vapor-phase ligand metathesis of SiH(OCH3)3 with BH3 giving SiH2(OCH3)2 and BH2OCH3 by transition-state theory with Eckart tunneling on CCSD(T)//ωB97X-D3(BJ) (remark: not checked against measurements; overstated, as the saddle lies below the reactants) -> log10 of the rate constant in cm³ molecule⁻¹ s⁻¹ (100 °C, high-pressure limit) -15.8, log10 of the rate constant in cm³ molecule⁻¹ s⁻¹ (200 °C, high-pressure limit) -15.5, log10 of the rate constant in cm³ molecule⁻¹ s⁻¹ (300 °C, high-pressure limit) -15.3, log10 of the rate constant in cm³ molecule⁻¹ s⁻¹ (400 °C, high-pressure limit) -15.1